| compound | symmetry | case | method | result |
|---|---|---|---|---|
| T′-phase CuLa2O4 | - | - | PBEsol+DMFT | largest screened d-shell local moment in the paramagnetic phase 0.166 μ_B; max. instantaneous d moment 0.742 μ_B |
| Mn-Pt compound MnPt5 | Cmmm | (1 0 0) face, 7.7 Å thick film | PBEsol+DMFT | largest screened d-shell local moment in the paramagnetic phase 4.212 μ_B; max. instantaneous d moment 4.282 μ_B |
| V-Cr-Pt compound VCr2Pt8 | Immm | - | PBEsol+DMFT | largest screened d-shell local moment in the paramagnetic phase 3.282 μ_B; max. instantaneous d moment 3.570 μ_B |
| CoS (cobalt sulfide) | P-3m1 | - | PBEsol+DMFT | largest screened d-shell local moment in the paramagnetic phase 0.283 μ_B; max. instantaneous d moment 1.414 μ_B |
| KCoCl3 (potassium cobalt chloride) | - | (10-10) slab, thickness t ≈ 12 Å (ordered-cell indices) | PBEsol+DMFT | largest screened d-shell local moment in the paramagnetic phase 2.850 μ_B; max. instantaneous d moment 2.877 μ_B |
| Co2AgSb4 (cobalt silver antimonide) | C2/m | - | PBEsol+DMFT | largest screened d-shell local moment in the paramagnetic phase 0.112 μ_B; max. instantaneous d moment 1.340 μ_B; quasiparticle mass renormalisation 1.204 |
| Y-Co-Zn compound YCo2Zn10 | C2/m | - | PBEsol+DMFT | largest screened d-shell local moment in the paramagnetic phase 0.594 μ_B; max. instantaneous d moment 1.437 μ_B |
| Ti4Fe2As3 (titanium iron arsenide) | - | (010) slab, ~11 Å thick ({10-10} of the parent hexagonal lattice), outermost Ti replaced by Zr | PBEsol+DMFT | largest screened d-shell local moment in the paramagnetic phase 1.557 μ_B; max. instantaneous d moment 2.210 μ_B; quasiparticle mass renormalisation 2.110 |